Simulation summary

r²SCAN+U gives FeBiLaCaO6 (Pc, No. 7) a volume magnetization μ_0M of 0.35 T and a spin polarization of the density of states at the Fermi level of -18 %.